crystal	symmetry	case	method	remark	result
B-Ta2O5	C2/c	Br on O's site, on the 4e site with 2 Ta neighbours at a mean 1.91 Å	r2SCAN with HSE06 band edges	such peaks were too low in GaN; this method missed its lab check on levels	luminescence peak if a centre of charge +3 captures an electron radiatively 1.46 eV
gas-phase reaction Al(iPr-amd)(CH3)2 → Al(CH3)3 + CH3CH(CH3)NCNCH(CH3)CH3	-	iPr-amd: N,N'-diisopropylacetamidinate	CCSD(T)//PBE0-D3(BJ)	not checked against measurements	ΔH_rxn at 298 K 272.5 kJ mol⁻¹
amorphous InGaZnO4 with a surface OH density of 6.9 nm⁻²	-	surface Ga atom (bonded to 3 O, and to C of the adsorbate; 1.1 Å below the adsorbate-free surface's top heavy atom) beside intact adsorbed C2H4, areal coverage of 0.86 per square nanometer	PBEsol ΔSCF on r2SCAN+rVV10 geometries	its lab check passed, but had no case like this; one small patch, and a learned potential made the glass; the surface is metastable, as it has a lower form; a bond of the surface opens	binding energy offset of the gallium 2p3/2 photoemission peak from the substrate's own peak 0.10 eV
OH-terminated amorphous SiO2 (4.1 OH nm⁻²)	-	reaction [C2H3O2]* + Hf(MeCp)2Me2 → Me* + [C2H3O2]Hf(MeCp)2Me (Hf(MeCp)2Me2 = dimethylbis(methylcyclopentadienyl)hafnium) at a full inhibitor layer of acetic acid (bound by AcOH + OH* → C2H3O2* + H2O; 3.4 per nm²), cell footprint 1.45 nm², gas pressure set to 10 Pa	transition-state theory on HSE06-D3(BJ)//r2SCAN+rVV10	not checked against measurements; one patch of a glass that a learned potential made; the separated products may be too high; the slab has a lower form; with estimated vibrations	k_B T² d ln k_des/dT for the gaseous product at 250 °C 1.09 eV; log10 k_des (k_des in s⁻¹) for the gaseous product at 250 °C 8.4
α-Al2O3	R-3c	Cd on Al's site, charge -1, no free-carrier scattering, 1e20 defects/cm³, averaged over directions	r2SCAN + T-matrix and Boltzmann transport	this method missed its lab check on dopants that give free carriers; the defect's scattering is probably a little low; may not be converged in the phonon mesh	relative reduction in κ_ph (300 K) 29 %; increase in inverse thermal conductivity at 300 K 10 m K/kW
diamond cubic Si	Fd-3m	O_i–H_i center, charge +1, Cs symmetry, local vibrational mode: the 4th highest of 4	r²SCAN	-	harmonic wavenumber shift Δν on substituting ¹⁸O for ¹⁶O at the defect's oxygen site -7.8 cm-1
monoclinic HfO2	-	Si_Hf–N_O center, charge +2, spin 1/2, on the O site with 3 Hf at a mean 2.08 Å, about C1 symmetry, nucleus: N with 1 O at 1.36 Å, 1 Si at 1.82 Å and 1 Hf at 2.22 Å, part of the defect and with the most spin	r2SCAN on HSE06 geometries	-	spin density integrated over the atom's Voronoi cell 0.732 electrons
c-[C(C(CH)(CH2))CCHC(CH3)CHCH]* → c-[C(C(CH)(CH2))CCHC(CH2)CHCH]* + H* on Ru(10-15)	-	-	optB88-vdW//rev-vdW-DF2	not checked against measurements	reaction energy E_rxn, non-interacting separate adsorbates -0.34 eV
pristine rhodium (111) substrate	-	Si atom (in H3NSi3; bonded to H and N, and to 3 Rh of the surface; one of 3 alike) of reacted trisilylamine (split into H3NSi3 (on Rh) and 6 × H (on Rh)), areal coverage of 1.01 per square nanometer	r2SCAN ΔSCF on r2SCAN+rVV10 geometries	not checked against measurements; other products may be lower	Si 2p3/2 XPS chemical shift vs. Si bonded to 3 H and N in the free SiH3(NSi2H6) molecule, corrected by adding the work function of the surface without the adsorbate -2.39 eV; initial-state part of the Si 2p3/2 shift (relative to Si bonded to 3 H and N in gaseous SiH3(NSi2H6), after adding the adsorbate-free surface's work function) 1.03 eV; final-state (screening) part of the Si 2p3/2 shift (relative to Si bonded to 3 H and N in gaseous SiH3(NSi2H6), after adding the adsorbate-free surface's work function) -3.42 eV
Ti adatom on Cu(110)	-	-	transition-state theory on RPBE with r2SCAN+rVV10's prefactor	the same calculation in r2SCAN+rVV10 missed its lab check on barriers; the adatom is metastable, as it's lower once it enters or rearranges the surface; only a scale, as the barrier is under 3 kT	per-path rate constant for hopping in the lowest-barrier direction at 400 °C 1.4e+11 s⁻¹
wurtzite AlN	P63mc	v_Al–Y_Al center, μ_tot(q = -1) = 2 μB, μ_tot(q = -2) = 1 μB, q = -1 in a metastable atomic configuration	HSE	-	charge-state transition level (-/2-) referenced to the VBM 2.17 eV; charge-state transition level (-/2-) under the CBM 3.42 eV
gaseous RuMeCl⁺	-	quartet, cation of: chloro(methyl)ruthenium	ωB97X-D3(BJ)	-	zero point energy (ZPE) 0.989 eV; lowest harmonic vibrational wavenumber 86 cm-1; max. harmonic vib. freq. 3203 cm-1
reaction IrF3Cl(g) + e⁻ → IrF2Cl(g) + F⁻(g)	-	-	B2GP-PLYP-D3(BJ)//ωB97X-D3(BJ)	not checked against measurements	thermodynamic threshold (T = 0 K) 0.07 eV
TaC	Fm-3m	randomly placed Cl atoms on C sites, 5.8 per 100 lattice sites, or 12% of the C sites	GGA-PBEsol	-	N(E_F) 0.34 states/(eV atom)
pristine (0001) facet of β-phase Si3N4	-	etch step CH3F(g) → CH3 (on 1 N) + F (on 1 Si) (CH3F breaking its C-F bond), simulation cell of 1.50 nm²	transition-state theory on r2SCAN+rVV10	not checked against measurements; a lower path may exist; the surface is metastable, as it has a lower form	log10 k (k in s⁻¹, reaction from the adsorbed state, 25 °C) 2.1; log10 k (k in s⁻¹, reaction from the adsorbed state, 250 °C) 6.6; log10 k (k in s⁻¹, reaction from the adsorbed state, 600 °C) 9.0
amorphous In2O3	-	In atom (bonded to 5 O at 2.04 to 2.35 Å), defect-free, quenched sample 1	r2SCAN with semicore states	such values missed their lab check, which had only other elements; a learned potential made the glass	nuclear quadrupole interaction constant C_Q(¹¹⁵In) 333 MHz